Calculated properties

- reduced-density amorphous InGaZnO₄ (ρ = 5.53 g cm⁻³), O atom (bonded to 1 Ga and 3 Zn; to 1 In, 1 Ga and 2 Zn without the defect; 2.19 Å from the defect) at an O vacancy holding one H (charge -1; as H on metal; the missing O was bonded to 1 In, 2 Ga and 1 Zn; nearest metals Ga at 1.8 Å, In at 2.5 Å, Ga at 2.5 Å, Zn at 2.7 Å and Zn at 2.9 Å): r²SCAN (remark: not checked against measurements; a learned potential made the glass; it may ionize in a larger cell; metals trap two of the electrons, and in HSE06 such forms are almost never as stable as charge +1; includes a lasting rearrangement of the glass; without the cell's charged background, about 0.2 eV higher per unit of positive charge; with the core hole its sign may differ) O 1s binding energy shift in the initial-state approximation, relative to the O mean in the pristine film -0.23 eV, initial-state O 1s core-level binding energy shift relative to the same atom in the defect-free structure -0.08 eV